Task: estimate the ωB97M-V//PBE0-D3(BJ) result for the gas-phase reaction Mg(Me-amd)2 + H2O → Mg(OH)(Me-amd) + HMe-amd (Me-amd: N,N'-dimethylacetamidinato) (remark: not checked against measurements; the saddle lies below the separated products; the reactants first form a complex; the barrier from the reactants' complex may be much higher).
Answer: Gibbs free energy of activation at 298 K and 1 bar (one step, relative to separated reactants) 1 kJ/mol, Gibbs free energy of activation at 500 K and 1 bar (one step, relative to separated reactants) 31 kJ/mol and Gibbs free energy of activation at 700 K and 1 bar (one step, relative to separated reactants) 61 kJ/mol